{"formula": "monoclinic BiSbSe3", "sg": "P2/m", "xc": "SCAN+rVV10", "E_mix (ref. Bi2Se3 and Sb2Se3, both R-3m) [meV/atom]": 1.086}